DFT results

MoInO4 (space group P21/c), (001) surface plane, t_film = 7.3 Å / TASK / electron affinity (EA) 4.63 eV
HgZn2S3 (space group P3m1), (11-20) surface, 5.8 Å film / DFT-r2SCAN / electron affinity (EA) 4.00 eV
LaAuO (space group R-3m), (11-20) surface plane, t_film = 8.1 Å / SCAN+rVV10 / electron affinity (EA) 2.80 eV
Pt2SSe2Te (space group P21), ultrathin sheet, 1 layer thick / mTASK (remark: doubtful) / electron affinity (EA) 3.40 eV
GaAl2As3 (space group Cmc21), (100) surface plane, t_film = 12.0 Å / DFT-r2SCAN / electron affinity (EA) 3.84 eV
La5PAs4 (space group Immm), (100) surface, 8.6 Å film / HSE03+SOC (remark: doubtful: this k-mesh is coarse for a metal) / electron affinity (EA) 3.19 eV
SnBr2 (space group P63/m), (0001) surface plane, t_film = 8.8 Å / HSE12s / electron affinity (EA) 3.24 eV
HgInPSe (space group R3m), (11-20) surface plane, t_film = 6.3 Å / BEEF-vdW / electron affinity (EA) 4.58 eV
KSrRhH6 (space group F-43m), (110) surface, 8.1 Å film / DFT-PBEsol / electron affinity (EA) 2.16 eV
InGaSb2 (space group Pmn21), (010) surface plane, t_film = 18.0 Å / DFT-PBEsol / electron affinity (EA) 4.17 eV
InAl2NAs2 (space group Cm), (010) surface plane, t_film = 7.5 Å / MS-PBEl / electron affinity (EA) 3.63 eV
MgCdZnTe3, thin (010)-oriented layer, about 9 Å thick, orientation given in the ordered crystal's axes, with selenium in place of the outermost tellurium / vdW-DF-C09 / electron affinity (EA) 3.84 eV